Calculated properties

1. Ti (titanium) (space group P63/mmc), randomly distributed C interstitials, defect-to-lattice-site ratio 3.1:100: PBEsol typical spacing from one carbon atom to the closest other carbon atom 4.90 Å, typical nearest-neighbor distance from C to Ti 2.07 Å, typical spacing from one titanium atom to the closest other titanium atom 2.83 Å